First-principles data

According to ωB97M-V//ωB97X-D3(BJ), the gas-phase dissociation PhNO2⁺ → Ph + NO2⁺ (parent molecule: nitrobenzene) (remark: not checked against measurements) has an E_diss at 0 K of 3.05 eV.

According to ωB97M-V//ωB97X-D3(BJ), the gas-phase fragmentation of the rearranged TiH2F⁺ cation to H⁺ and neutral TiHF (remark: not checked against measurements) has an E_diss at 0 K of 8.63 eV.

At the ωB97M-V//ωB97X-D3(BJ) level, the gas-phase dissociation Si(NH2)(NMe2)3⁺ → Si(NMe2)3⁺ + NH2 (remark: not checked against measurements) shows an E_diss at 0 K of 2.37 eV.

According to ωB97M-V//ωB97X-D3(BJ), the gas-phase dissociation W(CO)5(NH3)⁻ → W(CO)4(NH3)⁻ + CO (remark: not checked against measurements) has an E_diss at 0 K of 1.23 eV.

At the ωB97M-V//ωB97X-D3(BJ) level, the gas-phase dissociation furan⁺ → C4H3O⁺ (SMILES [c]1ccoc1) + H (remark: not checked against measurements) shows an E_diss at 0 K of 5.33 eV.

According to ωB97M-V//ωB97X-D3(BJ), gas-phase elimination of atomic fluorine from GeF2Cl⁺ yielding GeFCl⁺ (remark: not checked against measurements) has an E_diss at 0 K of 4.28 eV.

According to ωB97M-V//ωB97X-D3(BJ), the gas-phase dissociation Zr(NMe2)(OH)⁺ → Zr(OH)⁺ + NMe2 (remark: not checked against measurements) has an E_diss at 0 K of 4.23 eV.

According to ωB97M-V//ωB97X-D3(BJ), the gas-phase dissociation GeMeBr2⁻ → GeBr2⁻ + CH3 (remark: not checked against measurements) has an E_diss at 0 K of 2.68 eV.

At the ωB97M-V//ωB97X-D3(BJ) level, the gas-phase dissociation MoEtCl3⁺ (rearranged) → MoCl3 + C2H5⁺ (remark: not checked against measurements) shows an E_diss at 0 K of 1.89 eV.

According to ωB97M-V//ωB97X-D3(BJ), the gas-phase dissociation ZnCl⁺ → Zn + Cl⁺ (remark: not checked against measurements) has an E_diss at 0 K of 6.23 eV.

According to ωB97M-V//ωB97X-D3(BJ), the gas-phase dissociation Ge(O)Me⁻ → GeMe⁻ + O (remark: not checked against measurements) has an E_diss at 0 K of 5.91 eV.

At the ωB97M-V//ωB97X-D3(BJ) level, gas-phase elimination of atomic hydrogen from SnHBr2⁺ yielding SnBr2⁺ (remark: not checked against measurements) shows an E_diss at 0 K of 2.64 eV.